Computed values

Task: estimate the r2SCAN result for the (11-20) surface of Y2(CN2)3 (R-3c).
Answer: surface energy σ 0.68 J m-2

Task: estimate the r²SCAN+rVV10 result for the (100) face of SrW4O12 (No. 229).
Answer: surface energy σ 1.40 J m-2

Q: What does r²SCAN+rVV10 give for the (11-1) surface of B2F4 (P21/c)?
A: The surface energy σ is 0.14 J m-2.

Task: estimate the r²SCAN+rVV10 result for the (11-22) face of NaAuTe (No. 194).
Answer: surface energy σ 0.39 J m-2

Q: What does r²SCAN+rVV10 give for the (0001) face of KLaS2 (No. 166)?
A: The surface energy σ is 0.60 J m-2.

Q: What does r2SCAN give for the (001) surface of BaCaGe (Pnma)?
A: The surface energy σ is 0.61 J m-2.

Q: What does r2SCAN give for the (0001) surface of Zr6FeBi2 (P-62m)?
A: The surface energy σ is 1.49 J m-2.

Q: What does r2SCAN give for the (101) face of Tc7Ni9 (No. 139)?
A: The surface energy σ is 2.65 J m-2.